Simulation summary

Q: What does GGA-PBEsol give for Sr<sub>4</sub>Mg<sub>4</sub>Si<sub>3</sub>Ge [No. 6]?
A: The bulk modulus K is 46 GPa.

Task: estimate the PET-OMAD-S (machine-learned potential) result for Ir3Pb2Al [P4/mmm].
Answer: bulk modulus K 165 GPa

Q: What does r²SCAN give for MgLaAgP<sub>2</sub> [No. 156]?
A: The bulk modulus K is 77 GPa.

Task: estimate the HSE result for Ba<sub>2</sub>Zn<sub>3</sub> [No. 166].
Answer: bulk modulus K 21 GPa

Q: What does PET-OMAD-S (machine-learned potential) give for PdPtSi [F-43m]?
A: The bulk modulus K is 196 GPa.

Q: What does GGA-PBEsol give for Ca<sub>3</sub>Mg<sub>2</sub>Cu<sub>2</sub>As<sub>4</sub> [No. 164]?
A: The bulk modulus K is 62 GPa.

Task: estimate the r²SCAN result for TiRuNiAl [No. 99].
Answer: bulk modulus K 200 GPa

Q: What does MACE-MPA-0 (machine-learned potential) give for Cu<sub>3</sub>SbTe<sub>4</sub> [No. 12]?
A: The bulk modulus K is 44 GPa.

Q: What does SevenNet-l3i5 (machine-learned potential) give for K<sub>2</sub>AuI [No. 225]?
A: The bulk modulus K is 16 GPa.

Task: estimate the SOGGA result for CsSrH<sub>2</sub>F [No. 123].
Answer: bulk modulus K 27 GPa

Task: estimate the r²SCAN result for ordered Sn<sub>0.5</sub>Si<sub>0.5</sub>Pb [No. 160].
Answer: bulk modulus K 40 GPa

Q: What does SevenNet-l3i5 (machine-learned potential) give for ScCuRhSi<sub>2</sub> [No. 119]?
A: The bulk modulus K is 146 GPa.

Task: estimate the GGA-PBEsol result for FeMo<sub>2</sub>Mn [No. 216].
Answer: bulk modulus K 244 GPa

Q: What does r²SCAN give for MgP2 [Pna21]?
A: The bulk modulus K is 60 GPa.

Q: What does PET-OMat-S (machine-learned potential) give for Zr3In2Zn [P4/mmm]?
A: The bulk modulus K is 93 GPa.

Q: What does PET-MAD-S 1.6 (machine-learned potential) give for Ba<sub>2</sub>AuO<sub>2</sub>Cl [No. 166]?
A: The bulk modulus K is 44 GPa.

Task: estimate the N12 result for LiTlS [P3m1].
Answer: bulk modulus K 14 GPa

Task: estimate the GGA-PBEsol result for InGa2Sb3 [C2221].
Answer: bulk modulus K 48 GPa

Q: What does r²SCAN give for PbLaZnNbO<sub>6</sub> [No. 146]?
A: The bulk modulus K is 120 GPa.

Task: estimate the MACE-MPA-0 (machine-learned potential) result for Nb<sub>10</sub>MnRe [No. 139].
Answer: bulk modulus K 200 GPa

Q: What does GGA-PBEsol give for SrMg<sub>2</sub>PAs [No. 156]?
A: The bulk modulus K is 54 GPa.

Q: What does GGA-PBEsol give for InGaAlAs<sub>3</sub> [No. 44]?
A: The bulk modulus K is 65 GPa.

Q: What does PET-OMAD-S (machine-learned potential) give for Zr2RuRh [Fm-3m]?
A: The bulk modulus K is 175 GPa.

Task: estimate the HSE result for AlMo<sub>4</sub> [No. 87].
Answer: bulk modulus K 245 GPa